Crystal, Symmetry, System, Method, Result
SrCa3Au4, P3m1, -, HSE, V/N 31 Å³ per atom
Pt2Pd2Fe5, C2/m, -, r²SCAN, total magnetic moment per atom 1.9 μB/atom
CuNi2AuIn2, Cmmm, uniaxial [001] strain of -1.5%, r²SCAN, longest Au–X distance (X = first-shell neighbor) 3.510 Å; average strain perpendicular to the loading direction 0.387 %
Cs3SO4H, P-43m, -, HSE, calculated Eg 3.9 eV